DFT results

## ScRhAl (Pnma)
r2SCAN meta-GGA results
density ρ: 5.72 g cm⁻³
formation energy with respect to competing phases: 33 meV/atom
energy of cohesion: 5.32 eV atom⁻¹
Fermi-level density of states: 0.58 per eV per atom

## Cd2MgSe2S (No. 9)
r2SCAN meta-GGA results
incompressibility: 53 GPa

## ordered Hg0.4Cd0.4Zn0.2Te (No. 119)
r2SCAN+rVV10 results
density ρ: 6.61 g cm⁻³
formation energy with respect to competing phases: 11 meV/atom
energy of cohesion: 2.18 eV atom⁻¹

## HfBeTe (No. 63)
r2SCAN+rVV10 results
incompressibility: 53 GPa

## ZrNb2Te6 (C2/m), no spin
r2SCAN+D4 results
density ρ: 6.75 g cm⁻³
Fermi-level density of states: 0.688 per eV per atom

## CuAgP2S2 (No. 11)
r2SCAN meta-GGA results
formation energy per atom: -0.2 eV atom⁻¹

## ZrGeTe3 (Pnma)
r2SCAN+rVV10 results
formation energy per atom: -0.6 eV atom⁻¹

## Zr2Hf3N4 (No. 12), phosphorus in an interstitial position
r2SCAN meta-GGA results
P–host binding energy for a single guest atom: 0.91 eV
relaxation volume Ω_rel of an interstitial phosphorus atom: 14.0 Å^3
change in total magnetic moment of the cell on adding one P atom: 0.00 μB

## CrBiSb14Te24 (No. 8), gap: HSE06, wavelength: 589, thickness: 500
r2SCAN+rVV10 with independent particles and HSE06's gap results
difference in optical absorption threshold between polarizations: 0.02 eV
α(589 nm): 103.92 per μm
photovoltaic efficiency limit for an absorber thickness of 500 nm: 10.3 %
high-frequency dielectric constant ε∞ in the independent-particle approximation: 33.24

## La2IrZn3 (Cm)
r2SCAN meta-GGA results
average volume per atom: 21 Å³ per atom

## titanium diselenide (TiSe2) (No. 227), (100) facet
r2SCAN meta-GGA results
remark: on (100), nearest to Se
r2SCAN energy of H2 fragments coadsorbed on neighboring sites: 0.24 eV

## AlZn2CuS4 (No. 121)
a fit to the RPA's screening (on r2SCAN's bands) results
range-separation parameter μ: 1.28 Å⁻¹

## τ-manganese aluminum (No. 123)
r2SCAN, with the LDA for the positron results
positron bulk lifetime τb: 125 ps

## Zr2TiC3 (P-3m1)
r2SCAN meta-GGA results
remark: sensitive to the supercell
average vacancy-set energy: 3.16 eV

## Au2BaGeSe4 (No. 23)
the study of doping limits (r2SCAN+rVV10, against HSE06's band edges) results
CBM energy minus n-type Fermi-level pinning energy: 0.72 eV

## Sc2MgCu3 (P4/mmm)
r2SCAN meta-GGA results
incompressibility: 85 GPa

## Bi2TeS2 (No. 160)
rev-vdW-DF2 results
magnetization M: 0.0 μ_B/atom

## CuHg2BSe4 (I-4)
the study of doping limits (r2SCAN, against HSE06's band edges) results
CBM energy minus n-type Fermi-level pinning energy: 0.25 eV
p-type Fermi-level pinning energy above the valence-band maximum: -0.02 eV

## InRb3O3 (No. 14)
r2SCAN meta-GGA results
magnetization M: 0.0 μ_B/atom

## Li12Fe4H4P7O32N (No. 1)
r2SCAN+U results
formation energy per atom: -2.2 eV atom⁻¹

## nickel beryllide (NiBe) (No. 221), (110) facet, spin polarization neglected
r2SCAN meta-GGA results
vacuum work function: 5.2 eV

## W8ZrLu7O32 (No. 1)
r2SCAN+U results
rigidity modulus: 76 GPa
Young's modulus of elasticity: 200 GPa

## CoNd2BaO5 (No. 71)
r2SCAN+U results
remark: 4f moments left out
magnetization M: 0.0 μ_B/atom

## Nb8Cu2O21(010) slab (No. 12)
r2SCAN meta-GGA results
specific surface energy: 0.8 J/m^2